INT2 for Ga–Sb cleavage by HCl in the GaSb cluster model GaCl2(H2O)-SbH2 in aqueous solution, 3 further explicit waters, etchant at 1 mol/L, its parts already together, a path on which the metal first binds the new group; at this point: with the bond whole and a new group other than water on the metal by ωB97M-V/SMD//B3LYP-D4 => Wiberg bond order (WBO) of the gallium–antimony bond to the leaving group 0.79, partial charge on the central Ga from IAO population analysis 0.62 e, leaving Sb atom charge (IAO) 0.75 e
INT2 for Ga–Sb cleavage by HCl in the GaSb cluster model Ga(OH)2(H2O)-SbH2 in aqueous solution, 3 further explicit waters, etchant at 1 mol/L, its parts already together, a path on which the metal first binds the new group; at this point: with the bond whole and a new group other than water on the metal by ωB97M-V/SMD//B3LYP-D4 => Wiberg bond order (WBO) of the gallium–antimony bond to the leaving group 0.73, partial charge on the central Ga from IAO population analysis 0.98 e, leaving Sb atom charge (IAO) 0.70 e, Wiberg bond index of the newly formed Ga–Cl bond 0.84
TS1 for Ga–Sb cleavage by HCl in the GaSb cluster model GaCl2(H2O)-SbH2 in aqueous solution, 3 further explicit waters, etchant at 1 mol/L, its parts already together, a path on which the metal first binds the new group; at this point: Ga-Cl forms and Ga-O breaks by ωB97M-V/SMD//B3LYP-D4 => Wiberg bond order (WBO) of the gallium–antimony bond to the leaving group 0.99, partial charge on the central Ga from IAO population analysis 0.56 e, leaving Sb atom charge (IAO) 0.20 e, Wiberg index for the partially formed Ga-Cl bond 0.27
third transition state of the Ga-Sb cleavage reaction in the aqueous etching of GaSb by HCl (modeled with the Ga(OH)2(H2O)-SbH2 cluster), 3 further explicit waters, etchant at 1 mol/L, its parts already together, a path on which the metal first binds the new group; at this point: Ga-O forms and Ga-Sb breaks by ωB97M-V/SMD//B3LYP-D4 => Wiberg bond order (WBO) of the gallium–antimony bond to the leaving group 0.71, partial charge on the central Ga from IAO population analysis 0.94 e, leaving Sb atom charge (IAO) 0.69 e, Wiberg index for the partially formed Ga-O bond 0.10